Calculated properties

Within r2SCAN meta-GGA, one additional O atom incorporated in an amorphous W39Si23N38 matrix (mean over cells, migration-limiting transition state of the easiest endless route) (remark: a learned potential made the glass) is found to have a minimum O–host separation of 1.73 Å and a coordination of O of 3.